Simulation summary

crystal; symmetry; system; theory; remark; result
BaSrPd2Pb6; Amm2; -; r2SCAN meta-GGA; -; "electronic density of states near the Fermi level (within about 0.4 eV) 0.373 states/eV per atom; alloy formation enthalpy from the I4mm parent compounds SrPdPb3 and BaPdPb3 0.400 meV/atom"
In5GaN4As2; Cm; neutral Ga_i, 24 atoms per supercell, pure elements as reference; DFT (PBEsol); doubtful: it relaxed to a cell whose proportions differ from the given one's by over 8%; energy of formation 2.2 eV
rhombohedral BiAlO3; R3c; Er_Bi, substitution level 1/8; DFT (PBEsol); -; "lattice parameter along the a axis 5.346 Å; lattice constant c 13.17 Å; average distance from the impurity site to the 6 nearest atoms 2.355 Å; relative change in volume per atom -1.309 %"
Sc4Pd2Al; R-3m; -; DFT (PBEsol); -; electronic density of states near the Fermi level (within about 0.4 eV) 0.940 states/eV per atom